Simulation summary

According to DFT-r2SCAN, tetragonal Ga₂La₅Ge [I4/mcm] has a dNN(Ga–Ga) of 2.81 Å, a dNN(La–Ga) of 3.18 Å and a dNN(La–Ge) of 3.37 Å.

At the r2SCAN+rVV10 level, triclinic C₂₀H₄₄Li₂N₄ [P1̄] shows a dNN(C–H) of 1.09 Å, a dNN(C–N) of 1.45 Å and a dNN(Li–N) of 2.03 Å.

According to r2SCAN+rVV10, orthorhombic CaSr₂P₄ [Fdd2] has a dNN(P–P) of 2.23 Å, a dNN(Ca–P) of 2.89 Å and a dNN(Sr–P) of 3.07 Å.

At the DFT-r2SCAN level, KTl2Zn2F7 [I4/mmm] shows a dNN(Zn–F) of 1.99 Å, a dNN(K–F) of 2.85 Å and a dNN(Tl–F) of 2.88 Å.

According to DFT-r2SCAN, orthorhombic ordered ScIn₀.₅Al₀.₅ [Cmmm] has a dNN(Sc–Al) of 3.07 Å and a dNN(Sc–In) of 3.07 Å.

According to DFT-r2SCAN, LaAu2Al [Pnma] has a dNN(Au–Al) of 2.65 Å and a dNN(La–Au) of 3.12 Å.

According to DFT-r2SCAN, Zn3Ga2 [R-3m] has a dNN(Zn–Zn) of 2.72 Å and a dNN(Ga–Ga) of 2.77 Å.

According to r2SCAN+rVV10, Sr2ZnBiSb [Cmc21] has a dNN(Zn–Sb) of 2.75 Å, a dNN(Zn–Bi) of 2.95 Å and a dNN(Sr–Sb) of 3.24 Å.

According to r2SCAN+U, rhombohedral CrMn₃LiO₈ [R3m] has a dNN(Mn–O) of 1.89 Å, a dNN(Li–O) of 1.93 Å and a dNN(Cr–O) of 1.97 Å.

According to DFT-r2SCAN, HfPd8Al2 [Immm] has a dNN(Pd–Al) of 2.53 Å and a dNN(Hf–Pd) of 2.71 Å.

At the r2SCAN+rVV10 level, monoclinic NpPa₂K₃Se₆ [C2/m] shows a dNN(Pa–Se) of 2.91 Å, a dNN(Np–Se) of 2.95 Å and a dNN(K–Se) of 3.23 Å.

At the DFT-r2SCAN level, La6RhIr2Pd [R3] shows a dNN(La–Rh) of 2.87 Å, a dNN(La–Ir) of 2.92 Å and a dNN(La–Pd) of 2.97 Å.

According to DFT-r2SCAN, monoclinic Re₂Y₅O₁₂ [C2/m] has a dNN(Re–O) of 1.95 Å and a dNN(Y–O) of 2.21 Å.

At the r2SCAN+rVV10 level, monoclinic UBa₂SbSe₆ [P2₁/c] shows a dNN(U–Se) of 2.72 Å, a dNN(Sb–Se) of 2.80 Å and a dNN(Ba–Se) of 3.25 Å.

According to DFT-r2SCAN, tetragonal Hf₂SiAs₃ [P4̄m2] has a dNN(Si–As) of 2.58 Å and a dNN(Hf–As) of 2.76 Å.

At the DFT-r2SCAN level, tetragonal Pd₂LaP₂ [I4/mmm] shows a dNN(P–P) of 2.25 Å, a dNN(Pd–P) of 2.51 Å and a dNN(La–P) of 3.19 Å.